Calculations on SrCo₂GeP (#107) with MACE-MPA-0 (machine-learned potential) (remark: without LO-TO splitting) yield a highest phonon wavenumber at q = 0 (without LO–TO splitting) of 346 1/cm.
With PBEsol, we obtain for ScGaAl₂N₄ (scandium gallium aluminum nitride) (#6) a hole effective mass (harmonic mean over directions) of 2.749 m0, an isotropic shear modulus μ (Hill approximation) of 81.55 GPa, an E_VRH of 212.3 GPa, a Hill-averaged Poisson ratio of 0.302 and a polycrystalline longitudinal sound velocity of 8.428 km s⁻¹.
With PBEsol, we obtain for Li₃Zn intermetallic (#225) an E_form of -0.08 eV/atom.
Calculations on germanium (#166) with r2SCAN (remark: doubtful) yield a near-Fermi-level density of states (DOS, window half-width ≈ 0.4 eV) of 0.536 states/eV per atom and a highest Γ-point phonon frequency of the simulation cell of 171.4 1/cm.
With PBEsol, we obtain for RuIr₂ intermetallic (#63) a computed VBM–CBM gap of 0.00 eV.
With r2SCAN, we obtain for MgV₂Se₄ (magnesium vanadium selenide) (#12) (remark: doubtful: a missing or small moment may come from starting with too little spin, or none) a near-Fermi-level density of states (DOS, window half-width ≈ 0.2 eV) of 0.503 states/eV per atom.
With MACE-MPA-0 (machine-learned potential), we obtain for Bi3GaO (Pm-3m) (remark: doubtful: the cell is unstable against strain in DFT) a polycrystalline longitudinal sound velocity of 3.057 km s⁻¹, a polycrystalline shear wave velocity of 1.048 km s⁻¹ and a Debye temperature from elastic constants of 120.2 K.
With PBEsol, we obtain for In3Te2S2 (C2/m) an E_form of -0.39 eV/atom.